{"formula": "Br2 adsorbed on Ru(0001), with a full layer of H in fcc hollows", "case": "coverage 0.99 per nm², intact", "xc": "r2SCAN+rVV10", "remark": "at best metastable, as a reacted form is lower in r2SCAN+rVV10", "min. d(Br–Ru), adsorbate Br to surface Ru [Å]": 3.34, "maximum change in Br–Br bond length upon adsorption [Å]": 0.088}